Calculated properties

[Boltzmann equation in the hybrid HSE06] monoclinic Cs2NaO4V (P21/m), temperature: 300: HSE06-BTE average phonon linewidth normalized by frequency at 300 K = 8.13 %
[r²SCAN+U] monoclinic CoMnO12V4 (C2/m) (remark: the magnetic order is undecided): largest local moment = 4.10 μB, magnetic polarization J = 0.12 T, magnetic energy difference ΔE = E_other − EFM (lowest-energy other order) = -1 meV per magnetic atom
[r²SCAN+rVV10] tetragonal BiGdSr (P4/nmm) (remark: the magnetic order is undecided): largest local moment = 7.76 μB, magnetic polarization J = 0.97 T, absolute value of the spin polarization at EF = 17 %, magnetic energy difference ΔE = E_other − EFM (lowest-energy other order) = 3 meV per magnetic atom
[r²SCAN+rVV10] orthorhombic Cd3Na13 (Amm2), (111) facet: specific surface energy = 0.32 J/m2